Within r2SCAN+rVV10, the band of the O-H stretch of weakly hydrogen-bonded OH bonded to Si (the lower in wavenumber of 2 such; one mode per cell) at the reacting site before the step Ge-O-H* + HfCl4 → Ge-O-HfCl3* + HCl (earlier: GeCl4 binds at O-H and loses Cl as HCl, then H2O replaces the grafted group's Cl with OH, releasing HCl (three times)) on (101)-oriented alpha-cristobalite SiO2 with 4.9 Q3 Si-OH surface sites per nm² (1.6 nm² cell) is found to have an average length of the stretching bonds of 0.968 angstrom, a Cartesian force constant of the bonded pair projected onto the bond axis of 47.0 eV/Å² and a d(H···O) of 2.29 angstrom.